First-principles data

compound & case & method & remark & result \\
\hline
Si vacancy with added 4 H near the interface of nitrided SiO2 on 4H-SiC(11-20) & 2.2 Å into the 4H-SiC from interface 1 & HISS & one site in one model; the defect moves or rebonds away from this site; includes a wider rearrangement of the stack; not checked against measurements & passivation energy (negative if exothermic) relative to molecular H$_2$, for E$_F$ at the 4H-SiC mid-gap -7.23 eV \\
As dangling bond (backed by one Al, one Ga and one In) with added H near the interface of Al2O3 on As-terminated In0.5Ga0.5As(001) & 1.1 Å into the In0.5Ga0.5As from interface 1, the upper As-terminated (001) face of In0.5Ga0.5As against Al2O3 & HSE06 & one site in one model; a lower structure may be missing; not checked against measurements & final-minus-initial energy of the passivation reaction, exchanging atoms with molecular H$_2$, at E$_F$ = E$_v$ + E$_g$/2 of In$_{0.5}$Ga$_{0.5}$As -0.24 eV \\
substitutional Fe on an Ga site with added H near the amorphous Al$_2$O$_3$/amorphous InGaZnO$_4$ interface & 2.3 Å into the amorphous InGaZnO4 from interface 1 & HISS & one site in one model; not checked against measurements & reaction energy for defect passivation using H$_2$ molecules as source or sink of atoms, Fermi level at the middle of the amorphous InGaZnO$_4$ band gap (exothermic negative) -2.60 eV \\
substitutional N on an O site with added H near the amorphous HfO$_2$/amorphous InGaZn$_4$O$_7$ interface & 0.5 Å into the amorphous InGaZn4O7 from interface 1 & r²SCAN & one site in one model; the passivant doesn't stay bonded at the defect; its depth differs with its charge; not checked against measurements & reaction energy for defect passivation using H$_2$ molecules as source or sink of atoms, Fermi level at the middle of the amorphous InGaZn$_4$O$_7$ band gap (exothermic negative) -1.97 eV \\
an O vacancy with added H near the interface of amorphous Al2O3 on amorphous InGaZn4O7 & 1.0 Å into the amorphous InGaZn4O7 from interface 1 & r²SCAN & one site in one model; a lower structure may be missing; the passivant doesn't stay bonded at the defect; includes a wider rearrangement of the stack; its depth differs with its charge; not checked against measurements & reaction energy for defect passivation using H$_2$ molecules as source or sink of atoms, Fermi level at the middle of the amorphous InGaZn$_4$O$_7$ band gap (exothermic negative) -0.83 eV \\
Ge on Ga's site with added H near the interface of amorphous Al2O3 on amorphous InGa3Zn2O8 & 2.1 Å into the amorphous InGa3Zn2O8 from interface 1 & HSE06 & one site in one model; includes a wider rearrangement of the stack; not checked against measurements & reaction energy for defect passivation using H$_2$ molecules as source or sink of atoms, Fermi level at the middle of the amorphous InGa$_3$Zn$_2$O$_8$ band gap (exothermic negative) -1.77 eV \\
an O dangling bond (backed by two Hf) with added H near the interface of amorphous HfO2 on monolayer WSe2 & 1.2 Å into the amorphous HfO2 from interface 2 & HSE06+D3(BJ) & one site in one model; a lower structure may be missing; not checked against measurements & passivation reaction energy (negative if exothermic) exchanging atoms with H2 molecules (Fermi level at mid-gap of monolayer WSe2) -1.46 eV \\
Si₂N dangling-bond center near the Si(001)–Si$_2$N$_2$O interface after H addition & 4.7 Å into the amorphous Si2N2O from interface 2 & HSE06 & one site in one model; a lower structure may be missing; not checked against measurements & ΔE$_{rxn}$ for passivation (ref. molecular H$_2$, E$_F$ at Si midgap, neg. = exothermic) -1.97 eV \\
a regular Si-Si bond with added 2 H near the interface of nitrided SiO2 on Si(001) & 1.2 Å into the Si from interface 1 & HSE06 & one site in one model; not checked against measurements & ΔE$_{rxn}$ for passivation (ref. molecular H$_2$, E$_F$ at Si midgap, neg. = exothermic) -0.19 eV \\
O vacancy with added H near the amorphous HfO$_2$/amorphous InGaZnO$_4$ interface & 0.0 Å into the amorphous HfO2 from interface 1 & HSE06 & one site in one model; includes a wider rearrangement of the stack; a lower structure may be missing; the passivant doesn't stay bonded at the defect; its depth differs with its charge; not checked against measurements & reaction energy for defect passivation using H$_2$ molecules as source or sink of atoms, Fermi level at the middle of the amorphous InGaZnO$_4$ band gap (exothermic negative) -2.09 eV \\
As dangling bond (backed by two Ga and one As) with added H near the interface of Al2O3 on As-terminated GaAs(001) & 1.2 Å into the GaAs from interface 2, the lower As-terminated (001) face of GaAs against Al2O3 & HISS & one site in one model; a lower structure may be missing; not checked against measurements & final-minus-initial energy of the passivation reaction, exchanging atoms with molecular H$_2$, at E$_F$ = E$_v$ + E$_g$/2 of GaAs 0.42 eV \\
an O vacancy with added H near the interface of amorphous HfO2 on amorphous In3GaZn2O8 & 0.5 Å into the amorphous In3GaZn2O8 from interface 1 & HISS & one site in one model; a lower structure may be missing; the passivant doesn't stay bonded at the defect; not checked against measurements & reaction energy for defect passivation using H$_2$ molecules as source or sink of atoms, Fermi level at the middle of the amorphous In$_3$GaZn$_2$O$_8$ band gap (exothermic negative) -1.39 eV \\
N-for-O substitution with extra H near the interface of a-SiO$_2$ capping a-InGaZnO$_4$ (model 2) & 1.8 Å into the amorphous SiO2 from interface 1 & HISS & one site in one model; not checked against measurements & reaction energy for defect passivation using H$_2$ molecules as source or sink of atoms, Fermi level at the middle of the amorphous InGaZnO$_4$ band gap (exothermic negative) -2.78 eV \\
substitutional Hf on an In site with added H near the amorphous Al$_2$O$_3$/amorphous In$_3$GaZn$_2$O$_8$ interface & 2.4 Å into the amorphous In3GaZn2O8 from interface 1 & HISS & one site in one model; not checked against measurements & reaction energy for defect passivation using H$_2$ molecules as source or sink of atoms, Fermi level at the middle of the amorphous In$_3$GaZn$_2$O$_8$ band gap (exothermic negative) -1.95 eV \\
O vacancy with added H near the amorphous HfO$_2$/amorphous InGa$_3$Zn$_2$O$_8$ interface & 0.7 Å into the amorphous InGa3Zn2O8 from interface 2 & r²SCAN & one site in one model; a lower structure may be missing; the passivant doesn't stay bonded at the defect; a nearby site is lower; a lower state of another sort isn't counted; includes a wider rearrangement of the stack; its depth differs with its charge; not checked against measurements & reaction energy for defect passivation using H$_2$ molecules as source or sink of atoms, Fermi level at the middle of the amorphous InGa$_3$Zn$_2$O$_8$ band gap (exothermic negative) -1.12 eV \\
an O vacancy with added 2 H near the interface of amorphous Al2O3 on bixbyite In2O3(001) & 0.0 Å into the bixbyite In2O3 from interface 1 & r²SCAN & one site in one model; not checked against measurements & energy change on passivation, with atoms drawn from or returned to molecular H$_2$ and the Fermi energy at the bandgap center of bixbyite-phase In$_2$O$_3$ (negative if energy is released) -1.40 eV \\